Simulation summary

With r2SCAN, we obtain for the (118) surface of Ni2Pd (I41/amd) a work function of 4.7 eV.

With r2SCAN, we obtain for a (10-12)-oriented C14 Mg2Y surface (P63/mmc) a work function of 3.3 eV.

Calculations on a (210)-oriented PdRuNb6 surface (Pm-3) with r2SCAN yield a work function of 4.1 eV.

With r2SCAN, we obtain for a (021)-oriented ReWB surface (Fmmm) a work function of 4.7 eV.

With r2SCAN, we obtain for a (112)-oriented NiTiGe surface (Pnma) (spin polarisation off) a work function of 4.5 eV.

With r2SCAN, we obtain for a (0001)-oriented Al2ScB6 surface (P6/mmm) a work function of 4.2 eV.

With PBEsol, we obtain for a (116)-oriented Cu2ThGe2 surface (I4/mmm) a work function of 3.9 eV.

With r2SCAN, we obtain for a (201)-oriented SmNd4N4 surface (C2/m) a work function of 2.5 eV.

Calculations on a (10-12)-oriented TlTi2C surface (P63/mmc) with r2SCAN yield a work function of 3.4 eV.

With r2SCAN, we obtain for a (10-10)-oriented Ag3Y7 surface (P63mc) a work function of 3.1 eV.

With LDA, we obtain for the (130) surface of LaPd3Pt2 (Cmmm) a work function of 4.7 eV.

With r2SCAN, we obtain for the (001) surface of ScHf2Sb (I-4) a work function of 3.7 eV.

With r2SCAN, we obtain for a (0001)-oriented Ti3C2Sb surface (P63/mmc) a work function of 5.2 eV.

Calculations on a (310)-oriented NbHf4N4 surface (I4/m) with r2SCAN yield a work function of 2.7 eV.

With r2SCAN, we obtain for a (01-1)-oriented Au2CoO5 surface (P-1) a work function of 6.7 eV.

With RPBE, we obtain for a (331)-oriented HgAuPd2 surface (Fm-3m) a work function of 4.6 eV.

Calculations on the (10-1) surface of Zr5TiN6 (C2/m) with r2SCAN yield a work function of 2.2 eV.

With r2SCAN, we obtain for the (110) surface of NbCoRu (I4mm) a work function of 4.5 eV.

Calculations on a (201)-oriented PtBiTe surface (P213) with RPBE yield a work function of 4.4 eV.

Calculations on a (103)-oriented Ag2Lu surface (I4/mmm) with r2SCAN yield a work function of 3.8 eV.

With r2SCAN, we obtain for the (001) surface of B11 TiAu (P4/nmm) a work function of 4.8 eV.

With r2SCAN+D4, we obtain for a (20-1)-oriented Bi2TeSe6 surface (C2/m) a work function of 5.9 eV.

Calculations on a (311)-oriented Fe3Mn2 surface (C2/c) with r2SCAN yield a work function of 4.1 eV.

Calculations on a (121)-oriented AgPt5Sc6 surface (Immm) with r2SCAN yield a work function of 3.5 eV.

Calculations on a (0001)-oriented BiTe surface (P-3m1) with optB86b-vdW yield a work function of 4.7 eV.

With LDA, we obtain for a (331)-oriented fluorite-type Sn2Pt surface (Fm-3m) a work function of 4.6 eV.

Calculations on a (100)-oriented Al3CuMn2 surface (Cmmm) with r2SCAN yield a work function of 4.6 eV.

Calculations on a (100)-oriented Zn7Mo surface (Fm-3m) with PBEsol yield a work function of 4.3 eV.

With r2SCAN, we obtain for a (116)-oriented ZnHf2 surface (I4/mmm) a work function of 3.6 eV.

Calculations on a (11-22)-oriented GaCo3Nb2 surface (P63/mmc) with r2SCAN yield a work function of 4.3 eV.

Calculations on a (331)-oriented NiCoZr2 surface (Fm-3m) with r2SCAN yield a work function of 3.6 eV.

With r2SCAN, we obtain for a (111)-oriented VNb3 surface (Fm-3m) a work function of 3.7 eV.